compound  system  method  nearest-neighbor In–Sb distance (4 Sb atoms) [Å]
zinc-blende GaSb  In-on-Ga substitution (In<sub>Ga</sub>), zero net charge  DFT (PBEsol)  2.78